First-principles data

formula	symmetry	case	functional	result
ReMo2Si	P42/mmc, tetragonal	(110)-oriented surface	RPBE	energy of nitrogen adsorption with the revised Perdew–Burke–Ernzerhof (RPBE) functional -0.47 eV
Mn2MgSi4O12	P-1, triclinic	-	r2SCAN+U+rVV10	largest atomic magnetic moment 3.28 μB; saturation magnetization 0.00 T; magnetic energy difference ΔE = E_other − EFM (lowest-energy other order) -49 meV per magnetic atom
WBa2LiO6	Fm-3m, cubic	-	r²SCAN	shear modulus 35 GPa; modulus of elasticity 93 GPa
Ba6Li2NF11	P-3m1, trigonal	-	r²SCAN	total magnetic moment per atom 0.00 μB per atom
InNiEr	P-62m, hexagonal	(10-11)-oriented surface, without spin polarization	r²SCAN	surface energy 1.38 J/m²
Nb2CSe2	P63mc	-	r2SCAN+rVV10	volume per atom 17.2 Å^3/atom
K2S3O6	Pnma, orthorhombic	-	HSE06	calculated lowest direct bandgap 5.07 eV
Cu3PS4	P-43m, cubic	-	the study of doping limits (r2SCAN, against HSE06's band edges)	lowest Fermi level attainable by p-type doping, referenced to the VBM -0.90 eV; EC − EF at the n-type doping limit -0.09 eV